Computed values

substitutional As at a Si dangling-bond site back-bonded to three N atoms near the SiO<sub>2</sub>/Si<sub>3</sub>N<sub>4</sub> interface (a-Si<sub>3</sub>N<sub>4</sub> side of interface 1, d = 2.0 Å) was studied in TASK (remark: one site in one model; a metastable level in HSE06; the defect moves or rebonds away from this site; the same calculation in HSE06 missed its lab check), where its ε(-1/-2) − E<sub>VBM</sub>, a-Si<sub>3</sub>N<sub>4</sub> equals 2.66 eV.